Computed values

When a single gas-phase pair of neutral Lu and Os atoms (lowest-lying state found, measured from the free-atom dissociation limit) is calculated with scalar-relativistic CCSD(T) (remark: not checked against measurements; lacks spin-orbit coupling, which matters here), the pair potential V(r) at r = 1.1 Å is 155.5 eV, the pair potential V(r) at r = 1.2 Å is 93.04 eV, the pair potential V(r) at r = 1.3 Å is 55.10 eV, the pair potential V(r) at r = 1.4 Å is 31.76 eV, the pair potential V(r) at r = 1.5 Å is 17.43 eV and the pair potential V(r) at r = 1.6 Å is 8.750 eV.
When ruthenium in place of an tungsten atom in amorphous WSi₂ (average over sites) is calculated with r²SCAN (remark: not checked against measurements; a learned potential made the glass), the energy of substitution with Ru and W chemical potentials taken from the bulk elements is -0.85 eV.
When CsCl-type TiRh (at the r2SCAN equilibrium geometry) is calculated with r2SCAN with spin–orbit coupling + Boltzmann transport with a constant mean free path (remark: not checked against measurements; the lattice has imaginary phonons at 295 K in one or more functionals), the transverse Lorentz-force magnetoresistance Δρ/ρ (mean over three axes, B × MFP = 100 T nm) is 0.68 %, the transverse Lorentz-force magnetoresistance Δρ/ρ (mean over three axes, B × MFP = 1000 T nm) is 22 %, the orbital Δρ/ρ (B ∥ I, three-axis average, Bℓ = 100 T nm) is 0.26 % and the orbital Δρ/ρ (B ∥ I, three-axis average, Bℓ = 1000 T nm) is 8.7 %.
When an antipolar o-ZrO₂ (011) film (Pbca, freestanding, 8 cation layers thick) (hkl in the 10.1 × 5.3 × 5.1 Å cell setting, 3 H₂O/74 Å² adsorbed on each face) is calculated with r2SCAN+rVV10 (remark: not checked against measurements; sensitive to the arrangement of H), the average bond length in cation layer 7 from the surface with the higher vacuum level is 2.151 Å and the average bond length in cation layer 8 from the surface with the higher vacuum level is 2.103 Å.